SevenNet-l3i5 (machine-learned potential) predicts that NaInCr2O8 (C2/m) has a volume of 15.4 Å3/atom.

PET-MAD-S 1.6 (machine-learned potential) predicts that ZnNa2SiS4 (Pc, monoclinic) has a volume of 22.3 Å3/atom.

rVV10 predicts that C14H4S12 (P-1, triclinic) (under 2 GPa) (remark: without LO-TO splitting) has a top zone-centre optical mode of 3093 1/cm.

BEEF-vdW gives TiHf3Sr4O11 (Pm, monoclinic) (remark: doubtful: it includes the strain energy of another functional's geometry) a heat of formation of -3.24 eV per atom.

MS-PBEl gives NiCo6Fe2Y3 (R-3m, rhombohedral) a calculated band gap of 0.00 eV.

PET-MAD-S 1.6+D3(BJ) (machine-learned potential) predicts that GaLuCl6 (C2, monoclinic) (remark: without LO-TO splitting) has a top zone-centre optical mode of 289 1/cm.

PBEsol+SOC gives CsCl-type MnNi (-0.5% equibiaxial strain in (001)) a N(E) within ~0.2 eV of E_F of 0.762 states/eV per atom, a largest single-site spin moment (m_max) of 3.417 μ_B and a largest single-atom μ_orb (magnitude) of 0.048 μ_B.

Experiment gives unstrained WC (P-6m2) a density of 15.6 g/cm³ (298 K). Experiment gives unstrained WC (hexagonal, P-6m2) a = 2.906, c = 2.838 Å (X-ray diffraction). DFT-r2SCAN predicts that hexagonal WC (P-6m2) (-3% uniaxial strain along [11-20]) has a lattice constant a of 2.910 Å, a unit cell dimension c of 2.847 Å, a density of 15.90 g/cm^3, an average nearest-neighbor distance of 2.182 Å, a shortest center-to-vertex distance in the C coordination polyhedron of 2.182 Å and a largest C–ligand distance in the first coordination shell of 2.206 Å.

DFT-HSE06 gives SnPd5 (Pmmn, orthorhombic) a calculated band gap of 0.00 eV.

DFT-PBEsol gives InRb2H5 (P4/mmm, tetragonal) a K_0 of 17 GPa.

vdW-DF2 predicts that Hf2InN (R3m) has a heat of formation of -0.86 eV per atom.

DFT-r2SCAN predicts that ZnGeP2 (R3m, rhombohedral) has a N(E) within ~0.2 eV of E_F of 0.082 states/eV per atom.